Simulation summary

| Formula | Case | Theory | Remark | Change in n-type Schottky barrier height, ΔSBH_n (positive with rising EWF) [eV] |
|---|---|---|---|---|
| H_i in a supercell of m-HfO₂(010) between W(110) electrode slabs | electrode side of interface 1, 3.8 Å from the interface, 9.4×10¹³ /cm² | PBEsol | one site in one model; only its sign was checked against measurements | -0.02 |
| substitutional F_O in a TiN(111)/o-Hf₀.₅Zr₀.₅O₂/TiN(111) stack | 1.4 Å from the outermost atomic plane of the electrode at interface 2, coordinated by 2 Hf and 3 Ti, 6.3×10¹³ cm⁻² | r2SCAN | one site in one model; the defect moves or rebonds away from this site; the oxide holds a little charge at the Fermi level; only its sign was checked against measurements | -0.01 |
| an O vacancy in a stack of monoclinic HfO2(010) between TiN(001) electrodes | 2.2 Å from the electrode's outer plane at interface 2, at a site bonded to 4 Hf + 1 Ti, 9.4×10¹³ per cm² | HSE06 | one site in one model; only its sign was checked against measurements | 0.05 |
| N vacancy in a stack of amorphous HfO₂ sandwiched between TaN(001) electrodes | at interface 1 in the electrode's terminating plane, bound to 1 Hf + 5 Ta, defect density 8.0×10¹³ per cm² | r2SCAN | one site in one model; only its sign was checked against measurements | -0.13 |